1. reduced-density amorphous InGaZnO4 (ρ = 5.24 g cm⁻³), Ga atom (with a share of the trapped electrons; neighbours O at 1.90, 1.91 and 2.06 Å; nearest metal Zn at 2.50 Å; 1.68 Å from the defect) at an O vacancy (charge 0; the missing O was bonded to 2 Ga and 1 Zn; nearest metals Zn at 1.4 Å, Ga at 1.7 Å, Ga at 2.8 Å, Ga at 3.6 Å and In at 3.7 Å): r2SCAN (remark: a learned potential made the glass) defect-induced increase in the s-electron population of the atom's sphere 0.13